Crystal	Symmetry	System	Method	Remark	Result
VRu₃	Imm2, No. 44	-	DFT-LDA	-	mean density of states in a window of roughly ±0.2 eV centred on EF 0.812 states/eV per atom; average Fermi velocity 4.017 10⁵ m/s
Rh₅Al₃	Cmmm, No. 65	-	DFT-LDA	-	mean density of states in a window of roughly ±0.2 eV centred on EF 0.660 states/eV per atom
InP	P6₃/mmc, No. 194	-	HSE	-	mean density of states in a window of roughly ±0.2 eV centred on EF 0.244 states/eV per atom; average Fermi velocity 7.591 10⁵ m/s
Cd₃In₂Al	Cmmm, No. 65	-3.6% biaxial strain in the (001) plane, other dimensions held	GGA-PBEsol	-	mean density of states in a window of roughly ±0.2 eV centred on EF 0.357 states/eV per atom; average in-plane normal stress (+ tensile, − compressive) -5.288 GPa
Zr2V2B3	C2/m	-	r²SCAN	-	mean density of states in a window of roughly ±0.2 eV centred on EF 0.577 states/eV per atom
Sc₂TiAs₃	I4/mmm, No. 139	-	LDA (VWN)	-	mean density of states in a window of roughly ±0.2 eV centred on EF 0.444 states/eV per atom
Ti₂Pt₃Ni₃	Pmmm, No. 47	-	HSE	doubtful: the average over energy may be far from the value at the Fermi level itself, and can even change the other way	mean density of states in a window of roughly ±0.2 eV centred on EF 0.153 states/eV per atom
Sc₄Bi₃Se	Cmmm, No. 65	at 1.5 GPa	r²SCAN	-	mean density of states in a window of roughly ±0.2 eV centred on EF 0.354 states/eV per atom